{"compound": "Mg2HgCdS4", "space_group": "I-42m", "system": "Hg vacancy", "method": "DD-RSH-CAM", "remark": "further charges may be stable", "(4+/2+) level relative to the valence band maximum [eV]": 0.66, "(4+/2+) level's depth below the conduction band minimum [eV]": 2.61, "(2+/0) level relative to the valence band maximum [eV]": 1.37, "(2+/0) level's depth below the conduction band minimum [eV]": 1.90, "(0/2−) level relative to the valence band maximum [eV]": 1.67, "(0/2−) level's depth below the conduction band minimum [eV]": 1.61}